First-principles data

a-InZnO (In:Zn = 1:3), Zn atom (bonded to 5 O; 3.41 Å from the defect) at an O vacancy with one H 3.9 Å away (charge -1; as H on metal; the missing O was bonded to 1 In and 3 Zn; the metals nearest to the vacant site are Zn at 1.5 Å, Zn at 1.7 Å, Zn at 1.8 Å, Zn at 2.6 Å and Zn at 2.9 Å)
functional: LAK on r2SCAN geometries
remark: such values missed their lab check; a learned potential made the glass; metals trap two of the electrons, and in HSE06 such forms are almost never as stable as charge +1
nuclear quadrupole coupling constant C_Q of ⁶⁷Zn: 10.2 MHz